(112̄0) RuMgN₂ surface (R3m, No. 160), 6.5 Å slab by DFT-PBE => mean distance to the nearest neighbour 1.900 Å, distance between the film's outermost nuclei 5.246 Å, shortest distance between two atoms 1.753 Å
In5Al3P3Sb5 (Pm) by r2SCAN+D4 (remark: doubtful: it includes the strain energy of another functional's geometry) => formation energy -0.26 eV per atom
(112̄0) Cd₃S₂Se surface (P3m1, No. 156), 6.4 Å slab by DFT (LDA) (remark: doubtful: it includes the strain energy of another functional's geometry) => surface energy 0.50 J/m²
(100) Cu₂SrSb₂ surface (P4/nmm, No. 129), 6.8 Å slab by DFT-r2SCAN => surface energy 0.64 J/m²
(100) D023 Al₃Zr surface (I4/mmm, No. 139), 10.0 Å slab by DFT-PBEsol => work function 4.33 eV [experimental value: Al3Zr (phase not stated): work function = 3.31 eV (1400 K, approximate)]
Mg2ZnO3 (Immm), (001) surface, 13.6 Å film by PBE+D3(BJ) => calculated smallest direct gap 1.445 eV
TiGeSi₂N₄O₂ (P1, No. 1) by DFT-r2SCAN (remark: doubtful: it includes the strain energy of another functional's geometry) => formation energy -1.50 eV per atom
Pt, film, in (111) orientation,, around 12 Å in thickness by DFT-PBEsol => density of states within about 0.2 eV of the Fermi level 2.095 states/eV per atom
(100) Ag₃PS₄ surface (Pmn2₁, No. 31), 3.8 Å slab by DFT-PBE => ionization potential 5.25 eV
InGaAl2N4 (Pm) by DFT-PBE => mean distance from N to its 4 nearest neighbours 1.997 Å
1T'-MoTe₂ by PBE+rVV10L => density of states within about 0.4 eV of the Fermi level 0.369 states/eV per atom
jadeite (AlNaSi₂O₆), neutral Al-site vacancy (V_Al), 40-atom supercell, referenced to the pure elements by DFT-PBEsol => formation energy 13.44 eV